{"compound": "TiB2O5", "space_group": "R3m", "method": "r2SCAN+U", "formation energy from the elements [eV/atom]": -2.72}
{"compound": "Ru4Pd2Ag7Zn2Ge2Si", "space_group": "P4/mmm", "method": "PBEsol", "formation energy from the elements [eV/atom]": -0.23}